Computed values

At the transition-state theory on r2SCAN+rVV10 with PBEsol's prefactor level, a single Ir adatom at a type-A step edge (square microfacet) of Rh(111) (remark: this method missed its lab check on barriers; the adatom is metastable, as it's lower once it enters or rearranges the surface; the slab's magnetism may be an artefact; the prefactor is assumed, and may be tenfold off) shows a rate per path of descending the step by exchange (25 °C) of 4.5e+09 s⁻¹, a rate per path of descending the step by exchange (100 °C) of 1.6e+10 s⁻¹ and a rate per path of descending the step by exchange (250 °C) of 6.5e+10 s⁻¹.

At the r2SCAN+rVV10 level, the etch step (*Ge)2(*GeH)SiH + H(g) → (*Ge)2SiH2 + *GeH• (H• breaking the Si-Ge dimer bond, from the Si side) on Si0.5Ge0.5(100)(2×1) with one H per dimer atom (Si site, starting bonds (Å): H 1.49, Ge 2.38, Ge 2.39, Ge 2.44, cell 1.22 nm²) (remark: this method missed its lab check on barriers; no saddle was found; one random arrangement of the alloy; semilocal DFT tends to lower or remove radicals' barriers) shows an activation barrier (from the start of the path) of 0.00 eV.

At the optB88-vdW//r2SCAN+rVV10 level, bis(cyclopentadienyl)ruthenium adsorbed on a full inhibitor layer of aniline (bound by aniline → C6H6N* + ½ H2; 5.4 per nm²), less one molecule per cell, on pristine Cu(111) (surface cell area 1.48 nm²) (remark: not checked against measurements) shows a molecular adsorption energy (negative if bound) of -0.74 eV.

At the PBE0-D3(BJ)//ωB97X-D3(BJ) level, gaseous ReI3 (name: rhenium triiodide) (remark: not checked against measurements; probably a little low, as the bonds to iodine come out too short) shows a vertical electron affinity of 2.37 eV and an anion vertical detachment energy of 3.08 eV.

According to r2SCAN-D4/SMD//B3LYP-D4, the cleavage of the Si–O bond by H2O2 (O–O bond retained) in water for the Si(OSiH3)2(OH)-OSiH3 cluster model of SiO2 (3 extra explicit H2O, [etchant] = 1 M, associative pathway) (remark: this method missed its lab check) has a Gibbs energy of the reactant complex relative to the separated reactants (25 °C) of 18.6 kJ/mol, a Gibbs energy of the first intermediate relative to the separated reactants (adduct, 25 °C) of 62.2 kJ/mol, a Gibbs energy of the second transition state relative to the separated reactants (H transfer, 25 °C) of 71.3 kJ/mol, a Gibbs energy of the second intermediate relative to the separated reactants (adduct, 25 °C) of 75.6 kJ/mol, a Gibbs energy of the third transition state relative to the separated reactants (Si-O breaks, 25 °C) of 81.0 kJ/mol and a Gibbs energy of the product complex relative to the separated reactants (25 °C) of 37.1 kJ/mol.

At the RPBE//rev-vdW-DF2 level, Pt(CH2CHCH2)(CH2CHCH) adsorbed on Si-terminated PtSi(011) (axes b < a < c) (remark: the same calculation in rev-vdW-DF2 missed its lab check) shows a formation energy (against Pt(s), CH4(g) and H2(g)) of 5.76 eV.

According to LDA on r2SCAN+rVV10 geometries, a short-circuited Mo(110)/HfO2(001)/Mo(110) capacitor with a monoclinic (P21/c) film (8 cation planes thick, clamped to the polar phase's lattice, twofold axis a along the polar phase's long axis, bcc Mo strained to fit the film, abrupt single-domain model) (remark: not checked against measurements) has an energy relative to the same capacitor with a polar film of -14 meV per formula unit and a part of the energy relative to the polar capacitor that comes from the two interfaces and the field of 0.31 J/m².

According to r2SCAN meta-GGA, a Ga atom (bonded to 4 O; to 5 O without the defect; 3.21 Å from the defect) at interstitial H (charge -1; as a hydroxyl; nearest metals Ga at 2.6 Å, Zn at 2.6 Å, Ga at 2.7 Å, Zn at 2.7 Å and In at 3.0 Å) in melt-quenched amorphous InGaZnO4 (quench rate 270 K/ps) (remark: not checked against measurements; a learned potential made the glass; it may ionize in a larger cell; metals trap two of the electrons, and in HSE06 such forms are almost never as stable as charge +1; includes a lasting rearrangement of the glass; without the cell's charged background, about 0.2 eV higher per unit of positive charge; with the core hole its sign may differ) has an initial-state Ga 1s binding-energy shift (relative to its element's mean in the defect-free film) of 0.46 eV and an initial-state Ga 1s binding-energy shift (relative to the same atom without the defect) of 0.41 eV.

At the r2SCAN+rVV10 level, the reaction P-O + NH3 → P-NH2 + H-O of one molecule with one P-O bond in phosphosilicate glass with one P to eight Si (modelled as Si32P4O74) (at one 1.58 Å bond picked for a low product, with the attacked P bonded to 4 O, and the leaving O to 1 P and 1 Si at an angle of 147° to the bond, with the molecule beside it, before it reacts) (remark: the glass is a bond-switching model; other bonds change too) shows a Bader charge of the attacked P of 3.78 e, a Bader charge of the leaving O of -1.60 e, a Bader charge of the molecule's N of -1.37 e and a Bader charge of the transferred H of 0.45 e.

At the HSE06 on r2SCAN geometries level, an O atom (bonded to 2 Ga and 2 Zn; 2.91 Å from the defect) at an O vacancy (charge 0; the missing O was bonded to 1 Ga and 3 Zn; nearest metals Zn at 1.4 Å, Ga at 1.6 Å, Zn at 2.0 Å, Zn at 2.0 Å and Ga at 3.1 Å) in amorphous In-Ga-Zn-O (In:Ga:Zn = 1:3:2) (remark: such values missed their lab check; a learned potential made the glass; the sign means little, as η is near 1) shows a quadrupole coupling C_Q of ¹⁷O of 2.65 MHz.

According to RPBE + defect scattering theory, Ar on a lattice site (Ar_Ag) in cubic Ag (space group Fm-3m) has a residual resistivity in the dilute limit of 5.02 μΩ cm per at.%.

According to RPBE + Boltzmann transport, L12 Au3Cu (remark: the same calculation in r2SCAN missed its lab check) has a phonon-limited resistivity at 295 K of 5.20 μΩ cm, a phonon-limited resistivity at 373 K of 6.60 μΩ cm and a phonon-limited resistivity at 673 K of 11.9 μΩ cm.

According to RPBE on r2SCAN geometries, the generalized stacking fault at half of the 1/6[11-2] displacement on (111) in a random fcc Al0.917Ge0.083 alloy (segregation-free) (remark: not checked against measurements) has a generalized stacking fault energy of 114 mJ/m².

According to B2GP-PLYP-D3(BJ)//ωB97X-D3(BJ), the gas-phase dissociative ionization e⁻ + SnCl2(NEtMe) → SnCl2 + NEtMe⁺ (rearranged) + 2 e⁻ (remark: not checked against measurements) has a thermochemical threshold energy at 0 K of 6.24 eV.

According to PBEsol on HSE06 geometries, Ru in an interstitial position (Ru_i) in monoclinic HfO2 (space group P2_1/c) (charge +3, spin 1/2, about Ci symmetry, nucleus: O with 1 Ru at 2.01 Å and 3 Hf at 2.13 to 2.22 Å, 2.01 Å from the atom with the most spin, mean of 2 alike) has an isotropic ¹⁷O hyperfine coupling a of -1.80 MHz, an axial ¹⁷O hyperfine coupling b (A∥ = a + 2b) of -7.15 MHz, a quadrupole coupling eQVzz/h of ¹⁷O of -3.94 MHz and a net spin on the atom (in its Voronoi cell) of 0.042 electrons.

According to r2SCAN+rVV10, H2S adsorbed on an α-cristobalite SiO2(101) slab carrying 4.9 Si-CH3 per nm² (adsorbed without dissociation, 0.61/nm²) has a shortest hydrogen bond (S-H···O, from the adsorbate's H to the acceptor) of 2.28 Å and a largest change in S-H bond length on adsorption of 0.005 Å.

According to HSE06 ΔSCF on r2SCAN geometries, an In atom (neighbours O at 2.07, 2.13, 2.19, 2.20 and 2.25 Å; H at 1.85 Å; nearest metal In at 3.13 Å; 1.85 Å from the defect) at interstitial H (charge -1; as H on metal; nearest metals In at 1.9 Å, Ga at 2.4 Å, In at 2.6 Å, Ga at 2.9 Å and In at 3.0 Å) in amorphous indium gallium oxide with an atomic In:Ga ratio of 2:1 (remark: not checked against measurements; a learned potential made the glass; usually not the lowest form at this charge; without the cell's charged background, about 0.2 eV higher per unit of positive charge) has a core-level In 3d binding-energy shift (relative to its element's mean in the defect-free film) of -0.72 eV.

According to GGA-PBEsol, layered hexagonal AlN alloyed with B (8.33% of the cation sublattice), flat layers imposed (0 GPa, Al44B4N48 quasirandom supercell, single configuration) (remark: not checked against measurements) has a lattice constant a of 3.216 Å and a lattice constant c of 4.281 Å.

According to r2SCAN+rVV10, In:Hf0.5Zr0.5O2 in the antipolar Pbca phase, 12.5 cation% In, with compensating V_O on 3.12% of O sites (0 GPa, Hf14Zr14In4O62 quasirandom supercell, single configuration) has an effective coordination number of O of 3.4 and a mean bond length of O of 2.138 Å.

According to rev-vdW-DF2, Al(CH3)(ads) on (Al,Sc)-terminated Al3Sc(111) with C preadsorbed at 9.5 nm⁻² (supercell area of 1.16 nm²) (remark: this method missed its lab check on clean surfaces; the surface itself rearranges; the layer rearranges into a higher form than its reference, and a lower one may exist; the layer has a lower arrangement that the search missed; may include a further rebuilding of the surface) has a formation energy (against Al(s), CH4(g) and H2(g)) of -0.79 eV and a change in adsorption energy from the clean surface (positive if weaker) of -0.85 eV.

According to PBE0-D3(BJ), the gas-phase reaction Li(EtCp) → Li + EtCp (remark: not checked against measurements) has a bond dissociation enthalpy at 298 K of 331.0 kJ/mol and a reaction entropy at 298 K and 1 bar of 136 J/(mol K).

According to r2SCAN ΔSCF on r2SCAN+rVV10 geometries, a C atom (bonded to N and 2 C; 2.1 Å above the adsorbate-free surface's top heavy atom) of intact adsorbed benzotriazole on Ru(0001)-(2×2) with 0.25 ML of O in hcp sites (at a coverage of 0.99/nm²) (remark: its lab check passed, but had no case like this) has a core-level C 1s binding energy (from the Fermi level, calibrated to one measured line) of 285.37 eV.

According to r2SCAN on r2SCAN+rVV10 geometries, a free-standing (001) film of 6 cation layers cut from monoclinic (P21/c) Hf0.5Zr0.5O2 (Hf and Zr in alternate planes, in-plane lattice relaxed, with areas as cut, bare) (remark: not checked against measurements) has an energy of the crystal that it was cut from relative to the bulk monoclinic (P21/c) phase of 0.3 meV per cation.

According to r2SCAN-D4//ωB97X-D3(BJ), gaseous IrOF2 (name: difluorooxoiridium) (remark: not checked against measurements; an electronic state is unsure) has an anion vertical detachment energy of 3.24 eV.